Simulation summary

At the r2SCAN meta-GGA level, substitutional Co on the Hf site in monoclinic HfO₂ (space group P2₁/c) (-2 charge state with 3 unpaired e⁻) shows a distance between Co and its nearest O neighbour of 2.05 Å, a radial force constant of the shortest Co–O pair of 2.6 eV/Å², a 2nd shortest Co-O interatomic distance around Co of 2.08 Å, a Co–O stretching force constant for the 2nd nearest O atom of 2.4 eV/Å², a d(Co–O) for the 3rd nearest O atom of 2.16 Å and a Co–O stretching force constant for the 3rd nearest O atom of 0.8 eV/Å².